Simulation summary

Calculations on orthorhombic ZnGa4As4S (#44) (donors: 5, acceptors: 5, bias: 0.3) with Kwant, on bands from HSE06 with spin-orbit coupling yield a tunneling current density at 0.3 V reverse bias of 4.6 log₁₀ of A/cm², a zero-bias specific tunnel resistance of -4.6 log₁₀ of Ω cm² and a peak tunnelling current density under forward bias of 3.1 log₁₀ of A/cm².
Calculations on orthorhombic Zn2GaSbSe2 (#44) (donors: 5, acceptors: 5, bias: 0.3) with Kwant, on bands from HSE06 with spin-orbit coupling yield a tunneling current density at 0.3 V reverse bias of 4.6 log₁₀ of A/cm², a zero-bias specific tunnel resistance of -4.6 log₁₀ of Ω cm² and a peak tunnelling current density under forward bias of 3.1 log₁₀ of A/cm².
Calculations on triclinic SbSeS5 (#1) with Kwant, on bands from HSE06 with spin-orbit coupling yield a tunneling current density at 0.3 V reverse bias of -5.1 log₁₀ of A/cm².
Calculations on chalcopyrite In0.5Al0.5As (donors: 5, acceptors: 5, bias: 0.3) with Kwant, on bands from HSE06 with spin-orbit coupling yield a tunneling current density at 0.3 V reverse bias of 4.3 log₁₀ of A/cm², a zero-bias specific tunnel resistance of -4.2 log₁₀ of Ω cm² and a peak tunnelling current density under forward bias of 2.6 log₁₀ of A/cm².
With Kwant, on bands from HSE06 with spin-orbit coupling, we obtain for orthorhombic ZnGa2As2S (#44) (donors: 5, acceptors: 5, bias: 0.3) a tunneling current density at 0.3 V reverse bias of 3.7 log₁₀ of A/cm², a zero-bias specific tunnel resistance of -3.6 log₁₀ of Ω cm² and a peak tunnelling current density under forward bias of 2.1 log₁₀ of A/cm².